A two-dimensional crystal of indium(II) selenide was studied in LAK, where its calculated Eg^dir equals 2.132 eV.
Within SevenNet-0 (machine-learned potential), Sn2GeSi3N8 [#6] is found to have an elastic Debye temperature θD of 500.1 K.